Calculated properties

Within PET-OMat-S (machine-learned potential), Ca₈ZnAg₃ (space group P422) is found to have a bulk modulus of 27 GPa.

Cd3Mg2Se2Te3 (space group R3m) was studied in GGA-PBEsol, where its bulk modulus equals 42 GPa.